DFT results

r²SCAN run on hP12-WB2, neutral missing W atom, 48-atom cell, B-rich (remark: doubtful) finished: formation enthalpy = 0.95 eV